- PtIr3Mg2Si4 (P-4m2): r2SCAN (remark: metallic, and in good metals electrons carry most of the heat) bulk over shear modulus 3.35, longitudinal sound speed 5.03 km/s, transverse sound speed 2.32 km/s, mean sound speed 2.62 km/s, Debye temperature 311 K, minimum lattice thermal conductivity 0.86 W/(m K)
- BiZnZr6 (Pm-3): r2SCAN (remark: metallic, and in good metals electrons carry most of the heat) bulk over shear modulus 2.02, longitudinal sound speed 4.63 km/s, transverse sound speed 2.53 km/s, mean sound speed 2.82 km/s, Debye temperature 300 K, minimum lattice thermal conductivity 0.69 W/(m K)
- AgTlTeO3 (Iba2): r²SCAN+rVV10 bulk over shear modulus 2.71, longitudinal sound speed 2.49 km/s, transverse sound speed 1.24 km/s, mean sound speed 1.39 km/s, Debye temperature 160 K, minimum lattice thermal conductivity 0.41 W/(m K)
- Mg4CaSr (F-43m): r2SCAN (remark: metallic, and in good metals electrons carry most of the heat) bulk over shear modulus 1.52, longitudinal sound speed 5.12 km/s, transverse sound speed 3.03 km/s, mean sound speed 3.35 km/s, Debye temperature 322 K, minimum lattice thermal conductivity 0.65 W/(m K)
- ZnH6S4O16 (P2_1/c): r²SCAN+rVV10 bulk over shear modulus 1.60, longitudinal sound speed 4.14 km/s, transverse sound speed 2.42 km/s, mean sound speed 2.68 km/s, Debye temperature 364 K, minimum lattice thermal conductivity 1.0 W/(m K)
- AlFe3Zr2 (R-3m): r2SCAN (remark: metallic, and in good metals electrons carry most of the heat) bulk over shear modulus 1.78, longitudinal sound speed 5.79 km/s, transverse sound speed 3.28 km/s, mean sound speed 3.65 km/s, Debye temperature 437 K, minimum lattice thermal conductivity 1.1 W/(m K)
- C8H10 (P21/c): r²SCAN+rVV10 bulk over shear modulus 1.88, longitudinal sound speed 3.81 km/s, transverse sound speed 2.13 km/s, mean sound speed 2.37 km/s, Debye temperature 347 K, minimum lattice thermal conductivity 1.1 W/(m K)
- CuPdTi4 (Cmmm): r2SCAN (remark: metallic, and in good metals electrons carry most of the heat) bulk over shear modulus 2.65, longitudinal sound speed 5.78 km/s, transverse sound speed 2.89 km/s, mean sound speed 3.25 km/s, Debye temperature 386 K, minimum lattice thermal conductivity 1.0 W/(m K)
- W10Si3B3 (Fmm2): r2SCAN (remark: metallic, and in good metals electrons carry most of the heat) bulk over shear modulus 2.21, longitudinal sound speed 5.62 km/s, transverse sound speed 2.99 km/s, mean sound speed 3.34 km/s, Debye temperature 421 K, minimum lattice thermal conductivity 1.2 W/(m K)
- In3PtCa2 (P6_3/mmc): r2SCAN (remark: metallic, and in good metals electrons carry most of the heat) bulk over shear modulus 1.71, longitudinal sound speed 4.05 km/s, transverse sound speed 2.32 km/s, mean sound speed 2.58 km/s, Debye temperature 268 K, minimum lattice thermal conductivity 0.59 W/(m K)
- Ir3MnLa2Si4 (P-4m2): r2SCAN (remark: metallic, and in good metals electrons carry most of the heat) bulk over shear modulus 2.67, longitudinal sound speed 4.81 km/s, transverse sound speed 2.40 km/s, mean sound speed 2.69 km/s, Debye temperature 307 K, minimum lattice thermal conductivity 0.78 W/(m K)
- CaB2S4 (Cc): r2SCAN bulk over shear modulus 1.89, longitudinal sound speed 5.19 km/s, transverse sound speed 2.89 km/s, mean sound speed 3.22 km/s, Debye temperature 359 K, minimum lattice thermal conductivity 0.86 W/(m K)